When H-covered Ir(100) at a coverage of 6.8 H atoms/nm², starting from the clean surface (surface area of 1.18 nm² per cell) is calculated with r2SCAN+rVV10, the number of back bonds broken in the simulation cell is 0.0.
We ran optB88-vdW//r2SCAN+rVV10 on the reaction [C2H3O2]* + MoO2Br2 → Br* + [C2H3O2]MoO2Br* at a full inhibitor layer of acetic acid (bound by AcOH → C2H3O2* + ½ H2; 5.6 per nm²) on clean (100)-oriented TiN surface (A = 1.78 nm² per cell) (remark: not checked against measurements; in the adsorbed product the ligand only bridges to the surface) and found that its reaction energy from the separated reactants to the adsorbed products is -0.21 eV.
We ran r2SCAN + a Boltzmann size-effect model on D022 Al3V (I4/mmm) (single-crystalline D0_22 phase, (111) top surface, in-plane current with I ⟂ [1-10], specularity parameter p = 0 at all surfaces) (remark: not checked against measurements; its bulk resistivity comes from a calculation that missed its lab check) and found that its resistivity of a 5 nm wide square wire at 295 K is 158 μΩ-cm, its resistivity of a 10 nm wide square wire at 295 K is 102 μΩ-cm and its resistivity of a 20 nm wide square wire at 295 K is 69.5 μΩ-cm.
When gaseous CoMe (name: methylcobalt) is calculated with r2SCAN-D4//ωB97X-D3(BJ) (remark: not checked against measurements; a ground state's spin is unsure), the EA_adiab is 0.67 eV and the VDE of the anion is 0.75 eV.
When wurtzite AlN with Mg on 16.7% of the cation sites and Hf on 16.7% of the cation sites (stress-free, one quasi-random Al32Mg8Hf8N48 cell) is calculated with HSE06 (remark: the same calculation in r2SCAN+rVV10 missed its lab check), the kt^2 is 19.1 %.
We ran detailed balance with unit sticking on rev-vdW-DF2 on AlHCl2 adsorbed on the (100) facet of RuAl with Al as the terminating layer (remark: this method missed its lab check on binding energies) and found that its log10 k_des (s⁻¹) at 200 °C is -8.5, its log10 k_des (s⁻¹) at 300 °C is -4.0 and its log10 k_des (s⁻¹) at 400 °C is -0.9.
When an O atom (in C5HF6O2; bonded to C, and to Zn of the surface) of reacted hexafluoroacetylacetone (enol) (split into C5HF6O2 (on In and Zn) and H (on O)) on clean amorphous InGaZnO4 surface (surface coverage 0.86 nm⁻²) is calculated with r2SCAN+rVV10 (remark: one small patch, and a learned potential made the glass; other products may be lower), the d(O–C) is 1.24 Å, the bond length between adsorbate O and surface Zn is 1.99 Å and the vertical offset Δz from the highest non-H atom of the pre-adsorption surface is 0.3 Å.
When the gas-phase reaction SbBr3 → SbBr2 + Br is calculated with a collision-limit estimate on PBE0-D3(BJ) (remark: not checked against measurements), the log10 k∞ (s⁻¹), upper bound, 200 °C is -12.7, the log10 k∞ (s⁻¹), upper bound, 300 °C is -7.5 and the log10 k∞ (s⁻¹), upper bound, 400 °C is -3.9.
We ran HSE06 at r2SCAN's lattice on a pair made of H at an interstitial site and H at an interstitial site in Cu2O (Pn-3m) (charge 0, C1 symmetry, local vibrational mode: the 3rd highest of 6 found about its light atoms) (remark: the structure may be metastable in r2SCAN; the defect has a further local mode, which wasn't calculated) and found that its harmonic vibrational wavenumber is 1254 cm^-1.
We ran rev-vdW-DF2 on Mo(110) with adsorbed cyclo-C(CCH)CHCHCHCHCH and found that its ΔZPE_ads is -0.1 eV, its Bader charge on the adsorbate (net) is -1.90 e, its change in work function due to adsorption of one adsorbate per 1.12 nm² is -0.71 eV and its highest adsorbate normal-mode frequency (harmonic approximation) is 3074 cm^-1.
We ran PBE0-D3(BJ)//ωB97X-D3(BJ) on the gas-phase dissociative ionization e⁻ + MoCp2(OH) → MoCp2⁺ + OH + 2 e⁻ (remark: not checked against measurements) and found that its minimum energy thermochemically required for the reaction at 0 K is 8.82 eV.
We ran PBE0-D3(BJ)//ωB97X-D3(BJ) on cleavage of the ScCl2–SiH3 bond in gas-phase Sc(SiH3)Cl2 (remark: not checked against measurements) and found that its bond dissociation energy at 0 K is 2.43 eV.
When gaseous Mo(CO)2(N2) (name: dicarbonyl(dinitrogen)molybdenum) is calculated with ωB97M-V//ωB97X-D3(BJ), the Mo(5s) character of the attached electron's orbital at the anion's equilibrium geometry is 51 %, the C(2p) character of the attached electron's orbital at the anion's equilibrium geometry is 7 %, the Mo(4d) character of the attached electron's orbital at the anion's equilibrium geometry is 6 %, the C(2s) character of the attached electron's orbital at the anion's equilibrium geometry is 5 %, the portion of the geometry-optimised anion's extra-electron orbital falling outside the shells occupied in the free atoms is 25 % and the RMS radius of the excess-electron orbital in the relaxed anion is 2.4 Å.
When F on Si's site in diamond cubic Si (Fd-3m) (neutral, 1 unpaired electron, F relaxed off the site, like an interstitial beside a vacancy) is calculated with PBEsol (remark: rough, as its spin state depends on the k-points), the d(F–Si) for the nearest Si atom among the neighbours of F and of its original site is 1.66 Å, the d(F–Si) for the 2nd–3rd closest Si neighboring F or its starting site is 2.74 Å and the interatomic distance between F and the 4th nearest of the silicon atoms neighboring it or its starting position is 2.84 Å.
We ran HSE06-D3(BJ)//r2SCAN+rVV10 on the reaction N-H* + MoOF4 → N-MoOF3* + HF on β-Si3N4(0001) with 6.0 OH and 6.0 NH per nm² (1.50 nm² cell) (remark: r2SCAN+rVV10 missed its lab check on barriers; a lower path may exist; the slab has a lower form) and found that its energy of the transition state with respect to the separated reactants is 1.30 eV.
We ran r²SCAN on a-In-Zn-O (In:Zn = 1:5) containing an H_i defect (charge -1, H coordinated by 2 Zn (1.61 Å, 1.66 Å), nearest-neighbour O of H at 2.27 Å) (remark: a learned potential made the glass; this method's wavenumbers just missed their lab check) and found that its highest H vibrational frequency in the harmonic approximation is 1857 cm^-1 and its QB(H) is -0.44 e.
We ran LDA on Gd,F-codoped polar orthorhombic HfO2 (Pca2₁) with Gd on 3.12% of cation sites and F on 1.56% of anion sites (all stresses relaxed to zero, one SQS model Hf31GdO63F, homogeneous (not domain-wall) switching with polar and spacer layers swapped) (remark: the same calculation in r2SCAN+rVV10 missed its lab check; another path to the same state is lower; real films switch at far lower fields) and found that its intrinsic coercive field from the maximum slope of the switching path, forward is 21.8 MV/cm and its intrinsic coercive field from max. dE/dP along the path, backward switching is 19.8 MV/cm.
When Ge (Fd-3m) with Al on 0.463% of the Ge sites (2.0×10²⁰ cm⁻³) (periodic array of neutral dopants, at the undoped r2SCAN lattice, no spin-orbit coupling, conduction band edge taken at L) is calculated with LAK on r2SCAN geometries (remark: not checked against measurements), the energy of the zone-centre electron valley measured from the conduction-band edge, without doping is 0.032 eV, the doping-induced change in the conduction valley offset EΓ − Ec is 0.008 eV, the height of the valley at 0.81 of the Γ-to-X distance above the bottom of the conduction band in the pure host is 0.301 eV and the Δ(E_valley − Ec), doped minus undoped, for the CB valley at 0.81 of Γ→X is -0.007 eV.
When a Si dangling bond (backed by three Si, a centre of the Pb family) (charge +1; 1.1 Å into the Si from the interface; nearest its centre are Si at 0.0 Å, Si at 2.3 Å and Si at 2.3 Å) in a stack of SiO2 film on the Si(110) substrate is calculated with PBEsol on HSE06 geometries (remark: atoms' shifts narrowly missed their lab check; one small model of the interface), the defect-induced initial-state Si 2p core-level shift for one atom 0.0 Å from the defect center is 1.38 eV, the initial-state ΔBE(Si 2p) due to the defect (avg. of 3 atoms, 2.3 Å from defect center) is 0.56 eV, the initial-state ΔBE(O 1s) due to the defect (avg. of 2 atoms, 3.3 Å from defect center) is 0.44 eV, the defect-induced initial-state O 1s core-level shift for one atom 3.4 Å from the defect center is 0.41 eV, the defect-induced ΔEB(Si 2p) (initial state, averaged over 2 atoms 3.5 Å from the defect center, lower of 2 distinct values there) is 0.41 eV and the defect-induced ΔEB(Si 2p) (initial state, one atom 3.5 Å from the defect center, higher of 2 distinct values there) is 0.47 eV.
When the gas-phase dissociation HfBr2⁻ → HfBr + Br⁻ is calculated with ωB97M-V//ωB97X-D3(BJ) (remark: not checked against measurements), the dissociation energy (T = 0 K) is 2.64 eV.
We ran PBEsol on polar orthorhombic ZrO2 (space group Pca2_1) with 12.5% of the cations replaced by Y and 12.5% by Nb (all stresses relaxed to zero, one SQS model Zr24Y4Nb4O64, homogeneous (not domain-wall) switching with polar and spacer layers swapped) (remark: not checked against measurements) and found that its energy barrier for polarization reversal is 25.4 meV per formula unit, its energy of the switched state relative to the initial state, with the dopant sites unchanged is -4.9 meV per formula unit and its Ps = ΔP/2 along the c axis is 52.8 μC/cm2.
We ran HSE06-D3//r2SCAN+rVV10 on AlCl3 adsorbed on single-layer WS2 without a substrate (not dissociated, surface concentration 0.72E14 cm-2) (remark: not checked against measurements) and found that its adsorption energy per half Al2Cl6 molecule consumed, free Al2Cl6 as reference is -0.37 eV.
We ran ωB97M-V/SMD//B3LYP-D4 on Si-O hydrolysis of SiF3-OSi(NH2)3 (SiON cluster model) by H2O(l) (3 additional explicit water molecules, pure water, associative mechanism) (remark: this method missed its lab check; a lower path may exist) and found that its ΔE‡_elec(gas) contribution to ΔG‡ (25 °C) is 57.3 kJ/mol, its implicit-solvent correction to the activation free energy at 25 °C is 13.4 kJ/mol, its contribution of the zero-point energy change to the free energy of activation at 25 °C is -16.4 kJ/mol, its finite-temperature enthalpy correction to the Gibbs free energy barrier (without ZPVE) at 25 °C is -2.2 kJ/mol and its -TΔS term in the Gibbs free energy barrier at 25 °C is 4.5 kJ/mol.
When a Zr substitutional on La in hexagonal La2O3 (P-3m1) (total magnetization (μB): 1 for q = 0, 0 for q = -1) is calculated with HISS (remark: such barriers missed their lab check, and real ones can be far lower), the classical barrier for electron capture at charge state 0 (configuration-coordinate diagram) is 0.04 eV and the non-radiative electron-capture barrier by Marcus theory, starting from charge state 0 is 0.05 eV.
We ran r2SCAN+rVV10 on wurtzite-structure ZnO with 33.3% of its cation sites occupied by Mg ((0001) film, -3% epitaxial strain, one Zn32Mg16O48 SQS supercell, single-domain state) (remark: not checked against measurements) and found that its C11 is 218 GPa, its C12 is 136 GPa, its C13 is 119 GPa, its C33 is 267 GPa and its C44 is 33 GPa.
When aqueous In-Sb scission with OH⁻ as the etching species (In(OH)2(H2O)-SbH2 cluster for InSb) (explicit solvation by 3 extra waters, 1 molar etchant, hydrolytic mechanism) is calculated with r2SCAN-D4/SMD//B3LYP-D4 (remark: this method missed its lab check; no saddle was found, so a constrained structure stands in for it; includes the metal's uptake of water; the metal may hold too few waters), the TS1 Gibbs energy minus the sum of the isolated reactant Gibbs energies (In-O formation, In-Sb scission, T = 25 °C) is 63.8 kJ/mol.
We ran CCSD(T)//ωB97X-D3(BJ) on the Mg(SH) + Cl⁻ channel of DEA to gaseous MgCl(SH) (remark: not checked against measurements) and found that its minimum energy thermochemically required for the reaction at 0 K is 1.26 eV.
When carbon interstitial in the subsurface region of PtSi(011) (Si-terminated) (axes b < a < c, 1.3 C atoms/nm², most stable site 2.37 to 4.73 Å deep) is calculated with rev-vdW-DF2, the frequency ν of the softest of the three localized C modes with the host held fixed is 562 cm^-1, the wavenumber ν̃ of the second highest of three localised carbon vibrations in a static lattice is 722 cm^-1 and the largest of the three carbon vibration frequencies in the rigid-lattice approximation is 729 cm^-1.
When the SOF3⁺ + F + 2e⁻ channel in electron ionization of gaseous SOF4 is calculated with ωB97M-V//ωB97X-D3(BJ) (remark: not checked against measurements), the minimum energy thermochemically required for the reaction at 0 K is 12.37 eV.
We ran r²SCAN on a Ta substitutional on Hf in monoclinic HfO2 (defect charge of +1) and found that its Ta displacement from the ideal lattice site is 0.02 Å.
When O vacancy with 2 added H atoms near the amorphous HfO2/amorphous In3GaZn2O8 interface (distance from interface 1 into the amorphous HfO2: 0.1 Å) is calculated with HSE06 (remark: one site in one model; a lower structure may be missing; the passivant doesn't stay bonded at the defect; a nearby site is lower; a lower state of another sort isn't counted; not checked against measurements), the total detachment energy of 2 H to free atoms, Fermi level at the valence band edge of amorphous In3GaZn2O8 is 9.57 eV, the total detachment energy of 2 H to free atoms, Fermi level at midgap of amorphous In3GaZn2O8 is 7.31 eV and the binding energy against dissociation into 2 free H atoms (positive = bound), at EF = EC of amorphous In3GaZn2O8 is 5.05 eV.
When LaOsSi3 (I4mm) (r²SCAN geometry) is calculated with r2SCAN + spin-orbit coupling + Boltzmann transport with a constant mean free path (remark: the same calculation in r2SCAN missed its lab check), the nH(295 K) from the magnitude of the mean Hall coefficient is 4.19 ×10²² cm⁻³ and the Hall mobility at 295 K normalized to a 1 nm mean free path is 0.829 cm²/Vs.